Calculated properties

Crystal  Space group  Case  Theory  Result
SSe9Ti5  P3m1, #156  -  r2SCAN+D3(BJ)  elastic stiffness c33 38.14 GPa; elastic stiffness c44 14.39 GPa; polycrystalline Poisson's ratio ν (Hill average) 0.214
CNSi2V4  P-3m1, #164  -  PBEsol  elastic stiffness c33 355.1 GPa; elastic stiffness c44 179.9 GPa; polycrystalline Poisson's ratio ν (Hill average) 0.276; polycrystalline longitudinal elastic wave velocity v_l 8.329 km/s; S-wave velocity of the polycrystalline material 4.634 km/s; θ_D from the mean sound velocity 691.9 K
Cu2Ga4VZr  P4mm, #99  -  PBEsol  elastic stiffness c33 179.4 GPa; elastic stiffness c44 75.86 GPa; polycrystalline Poisson's ratio ν (Hill average) 0.261; polycrystalline longitudinal elastic wave velocity v_l 5.340 km/s; S-wave velocity of the polycrystalline material 3.037 km/s; θ_D from the mean sound velocity 408.6 K
Ni2O6TaY  R3, #146  -  PBEsol  elastic stiffness c33 213.6 GPa; elastic stiffness c44 70.31 GPa; highest spin magnetic moment among all atomic sites 1.377 μ_B; polycrystalline Poisson's ratio ν (Hill average) 0.338; polycrystalline longitudinal elastic wave velocity v_l 5.816 km/s; S-wave velocity of the polycrystalline material 2.879 km/s
BaCaTe2  P4/mmm, #123  -  LDA  elastic stiffness c33 94.65 GPa; elastic stiffness c44 13.46 GPa; polycrystalline Poisson's ratio ν (Hill average) 0.264; polycrystalline longitudinal elastic wave velocity v_l 3.678 km/s; S-wave velocity of the polycrystalline material 2.083 km/s; θ_D from the mean sound velocity 208.8 K
Al2BaO6Ti  R-3, #148  -  PBEsol  elastic stiffness c33 204.9 GPa; elastic stiffness c44 23.84 GPa; median optical excitation energy 7.965 eV; polycrystalline Poisson's ratio ν (Hill average) 0.295; polycrystalline longitudinal elastic wave velocity v_l 6.789 km/s; S-wave velocity of the polycrystalline material 3.660 km/s
GePt4Te5  R-3m, #166  -  PBEsol  elastic stiffness c33 133.7 GPa; elastic stiffness c44 72.63 GPa; polycrystalline Poisson's ratio ν (Hill average) 0.339; polycrystalline longitudinal elastic wave velocity v_l 3.776 km/s; S-wave velocity of the polycrystalline material 1.864 km/s; θ_D from the mean sound velocity 223.9 K
Ba4Mg3Zn  P4/mmm, #123  -  r²SCAN  elastic stiffness c33 25.55 GPa; elastic stiffness c44 17.60 GPa; polycrystalline Poisson's ratio ν (Hill average) 0.230; polycrystalline longitudinal elastic wave velocity v_l 3.053 km/s; S-wave velocity of the polycrystalline material 1.809 km/s; θ_D from the mean sound velocity 174.9 K
I2Sr2Te  R-3m, #166  -  HSE06+D3  elastic stiffness c33 14.07 GPa; elastic stiffness c44 4.07 GPa; polycrystalline Poisson's ratio ν (Hill average) 0.266
GaAsS4  I-4  on the lattice of InAsS4  r²SCAN  elastic stiffness c33 35.53 GPa; elastic stiffness c44 20.32 GPa; polycrystalline Poisson's ratio ν (Hill average) 0.152; polycrystalline longitudinal elastic wave velocity v_l 3.387 km/s; S-wave velocity of the polycrystalline material 2.170 km/s; θ_D from the mean sound velocity 238.5 K
Bi4Se7Si  P-3m1, #164  -  rVV10  elastic stiffness c33 49.79 GPa; elastic stiffness c44 26.01 GPa; polycrystalline Poisson's ratio ν (Hill average) 0.250
Cu3SSe3V  R3m, #160  -  HSE06  elastic stiffness c33 56.69 GPa; elastic stiffness c44 24.62 GPa; polycrystalline Poisson's ratio ν (Hill average) 0.248; polycrystalline longitudinal elastic wave velocity v_l 3.607 km/s; S-wave velocity of the polycrystalline material 2.089 km/s; θ_D from the mean sound velocity 246.1 K
AgGeLiN2  P-4m2, #115  -  LDA  elastic stiffness c33 172.8 GPa; elastic stiffness c44 38.37 GPa; polycrystalline Poisson's ratio ν (Hill average) 0.297; polycrystalline longitudinal elastic wave velocity v_l 5.651 km/s; S-wave velocity of the polycrystalline material 3.034 km/s; θ_D from the mean sound velocity 444.4 K
Co2Nb5  I4/mmm, #139  -  PBEsol  elastic stiffness c33 297.1 GPa; elastic stiffness c44 23.99 GPa; polycrystalline Poisson's ratio ν (Hill average) 0.409; polycrystalline longitudinal elastic wave velocity v_l 5.251 km/s; S-wave velocity of the polycrystalline material 2.060 km/s; θ_D from the mean sound velocity 279.2 K
LuNSc2Zn  P4/mmm, #123  -  HSE06  elastic stiffness c33 230.1 GPa; elastic stiffness c44 85.93 GPa; polycrystalline Poisson's ratio ν (Hill average) 0.182; polycrystalline longitudinal elastic wave velocity v_l 5.906 km/s; S-wave velocity of the polycrystalline material 3.682 km/s; θ_D from the mean sound velocity 460.9 K
Au2CTa2  R-3m, #166  -  PBEsol  elastic stiffness c33 330.5 GPa; elastic stiffness c44 84.08 GPa; polycrystalline Poisson's ratio ν (Hill average) 0.365; polycrystalline longitudinal elastic wave velocity v_l 4.168 km/s; S-wave velocity of the polycrystalline material 1.923 km/s; θ_D from the mean sound velocity 261.3 K